cubic ordered Ga0.875Al0.125As [F-43m], Ir incorporated on the Ga sublattice, atomically ordered alloy, substitution at the 4a Wyckoff site, 4 neighbouring As atoms, average site–As distance 2.46 Å; r2SCAN meta-GGA; Ir–As nearest-neighbour bond length for charge -1 2.37 Å; displacement of Ir from the lattice site in charge state -1 0.12 Å